DFT results

Within r2SCAN+rVV10, Ca1 Cd1 Rb2 Sb2 (space group Ibam) is found to have a computed smallest direct band-gap energy Eg,dir of 1.48 eV and a bandgap calculated with spin–orbit coupling (SOC) of 1.33 eV.
Au2 P2 Se6 Tl2 (space group C2/m) was studied in GW (G0W0 from r2SCAN), where its computed smallest direct band-gap energy Eg,dir equals 2.01 eV, its quasiparticle renormalization factor Z at the VBM equals 0.76, its quasiparticle renormalization factor Z at the CBM equals 0.78, its bandgap calculated with spin–orbit coupling (SOC) equals 1.88 eV and its computed direct band gap with SOC equals 1.97 eV.